First-principles data

Task: estimate the r²SCAN+rVV10 result for the reaction GeH4(g) → GeH3* + H* (dissociative adsorption; GeH3 goes to the In rest atom and H to the In adatom) at an adatom and the nearest rest atom (bare In and bare In) on clean InN(0001)-(2×2) with In adatoms (1.30 nm² cell) (remark: its electronic state is in doubt; the path was followed in a higher electronic state).
Answer: formed Ge-In bond length in the final state (FS) 2.62 Å and formed H-In bond length in the final state (FS) 2.04 Å